{"compound": "In3Zr9N10", "space_group": "P-3m1", "method": "r²SCAN", "density [g/cm³]": 6.97, "energy above competing phases [meV/atom]": 39, "cohesive energy [eV/atom]": 6.43, "states at Fermi level [per eV per atom]": 0.32}